- B segregated at the Σ5 (310)[001] symmetric tilt grain boundary in fcc Ir, substituting for Ir 1.1 Å from the boundary plane, one solute atom per 0.94 nm²: r²SCAN (remark: this method missed its lab check; the solute relaxes over 1 Å off that site) E_seg relative to an interstitial site in bulk Ir (negative if bound) -0.28 eV